Calculated properties

At the the Bethe-Salpeter equation (on r²SCAN's bands, from G0W0's gap) level, tetragonal ordered Hf0.5Ti0.5O2 [No. 119] (gap: G0W0) shows a calculated excitation energy of the lowest bright exciton (using the G0W0 quasiparticle gap) of 3.81 eV.

At the the Bethe-Salpeter equation (on r²SCAN's bands, from G0W0's gap) level, cubic bismuth zinc oxide Bi2Zn3O6 [No. 217] (gap: G0W0) shows a calculated excitation energy of the lowest bright exciton (using the G0W0 quasiparticle gap) of 4.11 eV.

According to the Bethe-Salpeter equation (on r²SCAN's bands, from G0W0's gap), orthorhombic rubidium cadmium chloride RbCdCl3 [No. 62] (gap: G0W0) has a calculated excitation energy of the lowest bright exciton (using the G0W0 quasiparticle gap) of 5.72 eV.

According to the Bethe-Salpeter equation (on r²SCAN's bands, from G0W0's gap), triclinic GaAl(H2S)BrCl5·H2O [No. 1] (gap: G0W0) has a calculated excitation energy of the lowest bright exciton (using the G0W0 quasiparticle gap) of 6.22 eV.

At the the Bethe-Salpeter equation (on r²SCAN's bands, from G0W0's gap) level, rhombohedral lithium aluminum niobium oxide Li4Al3NbO8 [No. 160] (gap: G0W0) shows a calculated excitation energy of the lowest bright exciton (using the G0W0 quasiparticle gap) of 2.69 eV.